DFT results

cubic Ta4Ge3C (space group P-43m, No. 215) by PET-OMAD-S (machine-learned potential) -> formation energy 0.68 eV atom⁻¹
rhombohedral Ge5Si9 (space group R3m, No. 160) by PBEsol -> formation energy 0.01 eV atom⁻¹
tetragonal Fe2Ge3 (space group P-4c2, No. 116) by MACE-MPA-0 (machine-learned potential) -> formation energy -0.09 eV atom⁻¹
monoclinic MoWS3Se (space group Cm, No. 8) by PBE+D3(BJ) -> formation energy -0.88 eV atom⁻¹
hexagonal Ir6LaLuB4 (space group P6/mmm, No. 191) by SCAN (remark: doubtful: it includes the strain energy of another functional's geometry) -> formation energy -0.72 eV atom⁻¹
tetragonal Cu2AlCo (space group P4mm, No. 99) by RPBE (remark: doubtful: it includes the strain energy of another functional's geometry) -> formation energy -0.08 eV atom⁻¹
trigonal MoVS2Se2 (space group P3m1, No. 156) by PBE (remark: doubtful: it includes the strain energy of another functional's geometry) -> formation energy -0.77 eV atom⁻¹
PbSnZnTe3 (space group P3m1) by LDA (remark: doubtful: it includes the strain energy of another functional's geometry) -> formation energy -0.21 eV atom⁻¹
rhombohedral AlGaO3 (space group R-3c, No. 167) by PBE -> formation energy -2.29 eV atom⁻¹
monoclinic Co8Si3Ge (space group Pm, No. 6), magnetic ordering: ferromagnetic by PBEsol (remark: doubtful) -> formation energy -0.46 eV atom⁻¹
Sn3Ge2 (space group P4/mbm) by PET-OMat-S (machine-learned potential) -> formation energy 0.16 eV atom⁻¹
orthorhombic Sn2Ba2O5S (space group Pmmm, No. 47) by MACE-MPA-0 (machine-learned potential) -> formation energy -1.95 eV atom⁻¹